DFT results

| compound | space group | system | functional | bulk elastic modulus [GPa] |
|---|---|---|---|---|
| TaRuFeAl | F-43m | - | DFT-PBEsol | 248 |
| La₂CoPtC (lanthanum cobalt platinum carbide) | P4/mmm | at the lattice parameters of La₂CoAuC | DFT (r2SCAN) | 95 |